compound	space group	system	theory	remark	result
YAG (Y3Al5O12)	Ia-3d	Au on Y's site	HSE06	-	Au–O nearest-neighbour bond length for charge -1 2.22 Å; displacement of Au from the lattice site in charge state -1 0.11 Å; Au–O nearest-neighbour bond length for charge -2 2.47 Å; displacement of Au from the lattice site in charge state -2 0.01 Å
cubic La2O3	Ia-3	Au interstitial defect (Au_i)	DD-RSH-CAM	this charge state isn't settled	Au–O nearest-neighbour bond length for charge +5 2.00 Å; Au–O nearest-neighbour bond length for charge +4 2.00 Å; Au–O nearest-neighbour bond length for charge +3 2.01 Å; Au–O nearest-neighbour bond length for charge +1 1.98 Å; Au–O nearest-neighbour bond length for charge -2 2.52 Å; Au–O nearest-neighbour bond length for charge -3 2.52 Å
HfSiO4	I41/amd	Au on Si's site	r²SCAN	-	Au–O nearest-neighbour bond length for charge -2 1.92 Å; displacement of Au from the lattice site in charge state -2 0.73 Å; Au–O nearest-neighbour bond length for charge -3 1.94 Å; displacement of Au from the lattice site in charge state -3 0.91 Å